DFT results

Within r2SCAN meta-GGA, S substituting for C close to the interface between SiO2 and 4H-SiC(11-20) (2.2 Å on the 4H-SiC side of interface 1) (remark: one site in one model; one charge is only metastable; the same calculation in HSE06 missed its lab check) is found to have a transition level above valence band of 4H-SiC (0/-1) of 3.03 eV.